hydroxylated monoclinic HfO2(001), with 7.6 bridging OH per nm², then modified (added HCl: 0.9 per nm²), recoil ejection of Cl from the surface, kick along the outward normal to the Cl atom, which has 1 Cl-Hf bond to the surface and is outermost, 1.06 nm² cell at 0 K | r²SCAN molecular dynamics (remark: not checked against measurements; it probably comes clear as an ion, and the cost of making it neutral is counted) | outward kinetic energy of the emitted chlorine atom far from the surface, estimated for a recoil of 6.365 eV: 0.15 eV
initially clean Mo(110) with 10.7 Cl atoms added per nm², recoil ejection of Cl from the surface, kick along the outward normal to the Cl atom, which has 1 Cl-Mo bond to the surface and is outermost, 0.84 nm² cell at 0 K | r²SCAN molecular dynamics (remark: not checked against measurements) | outward kinetic energy of the emitted chlorine atom far from the surface, estimated for a recoil of 3.488 eV: 0.15 eV | outward kinetic energy of the emitted chlorine atom far from the surface, estimated for a recoil of 4.956 eV: 1.59 eV
HCl-modified Ge(100) (0.8 HCl nm⁻² added to the bare p(2×2) buckled-dimer surface), recoil ejection of Cl from the surface, kick along the outward normal to the Cl atom, which has 1 Cl-Ge bond to the surface and is outermost, 1.28 nm² cell at 0 K | r²SCAN molecular dynamics (remark: not checked against measurements) | outward kinetic energy of the emitted chlorine atom far from the surface, estimated for a recoil of 4.011 eV: 0.10 eV | outward kinetic energy of the emitted chlorine atom far from the surface, estimated for a recoil of 5.399 eV: 1.60 eV